Calculated properties

the hafnium titanium niobium germanide Hf₂TiNbGe₂ (P-4m2) was studied in PBEsol (remark: without LO-TO splitting), where its highest Γ-point phonon frequency equals 331 cm^-1. Within HSE06, HfVW2 (Cmmm) (remark: without LO-TO splitting) is found to have a highest Γ-point phonon frequency of 253 cm^-1. the Ag-Cu-Al compound AgCu₂Al (Pmm2) was studied in r2SCAN, where its mass density equals 7.966 g cm⁻³, its average nearest-neighbor distance equals 2.551 Å, its a-axis lattice constant equals 2.970 Å, its b-axis length equals 3.075 Å, its unit-cell edge length c equals 5.978 Å and its ⟨d⟩ from the Ag site to its 12 NNs equals 2.804 Å. Within PET-OMat-S (machine-learned potential), K₂SSe₃Y₂ (Cm) is found to have a transverse acoustic velocity v_T in polycrystalline form of 2.369 km/s and a Debye temperature from elastic constants of 254.8 K. BaFGeSc (P4/nmm) (+2% biaxial strain in (110), no Poisson relaxation) was studied in PBEsol, where its strain energy per atom equals 5.868 meV per atom and its mean in-plane normal stress in the tension-positive convention equals 1.840 GPa. Within r2SCAN, Al₃As₄BiIn₂ (R3m) (remark: without LO-TO splitting) is found to have a highest Γ-point phonon frequency of 371 cm^-1. Within r2SCAN, the Ba-Sr-Au compound BaSrAu (P2/m) is found to have a mass density of 5.026 g cm⁻³, an average nearest-neighbor distance of 3.175 Å, a mean interatomic distance between barium and its 3 nearest neighbouring atoms of 3.222 Å and a mean interatomic distance between strontium and its 3 nearest neighbouring atoms of 3.165 Å. Br₂IIn (Cm) was studied in HSE06+D3, where its calculated energy gap equals 3.10 eV.